First-principles data

According to r2SCAN on r2SCAN+rVV10 geometries, a surface Mo atom (bonded to 2 O and 10 Mo, and to Br of the adsorbate; 1.1 Å below the adsorbate-free surface's top heavy atom) beside reacted HBr (split into Br (on Mo) and H (on Mo)) on Mo(110)-(2×1) with 0.5 ML of O in threefold hollow sites (coverage 0.89 × 10¹⁴ cm⁻²) (remark: other products may be lower) has a ground-state QTAIM charge of Mo of 0.71 e and a q_Bader(Mo) with the core hole (hole charge included) of 0.24 e.